Simulation summary

compound & space group & case & theory & remark & result \\
\hline
Q³ α-cristobalite SiO$_{2}$(101) surface (4.9 SiOH nm⁻²) & - & band of the O-H stretch of hydrogen-bonded OH bonded to Si (one mode per cell) at the reacting site before the step Hf-O-H* + SiMe3(NMe2) → Hf-O-SiMe3* + HNMe2 (earlier: HfCl4 binds at O-H and loses Cl as HCl, then H2O replaces the grafted group's Cl with OH, releasing HCl (three times)), 1.6 nm² cell & PBEsol & - & bond length averaged over the stretching bonds 1.007 Å \\
HfO$_{2}$ & Pca2$_{1}$, orthorhombic & Sc$_\text{Hf}$-Ta$_\text{Hf}$ pair, in its lowest form at each charge & DD-r2SCAN & its two charges lie on unlike sites or axes; not checked against measurements & E(0/1-) - E$_{VBM}$ 5.22 eV; linear pressure coefficient of ε(0/-1) − E$_{VBM}$ 18 meV/GPa; pressure coefficient of the energy separation from the (0/-1) level up to the CBM -7 meV/GPa \\